{"compound": "LiCaLuMgS4", "space_group": "P2/m", "method": "PBEsol", "static dielectric constant for point-charge screening": 16.0}
{"compound": "cadmium beryllium telluride CdBe4Te5", "space_group": "I-4m2", "method": "r2SCAN+rVV10", "static dielectric constant for point-charge screening": 9.0}
{"compound": "yttrium indium selenide YInSe2", "space_group": "R-3m", "method": "r2SCAN+rVV10", "static dielectric constant for point-charge screening": 29.1}
{"compound": "Mg3Se2S", "space_group": "Immm", "method": "r2SCAN+rVV10", "static dielectric constant for point-charge screening": 16.2}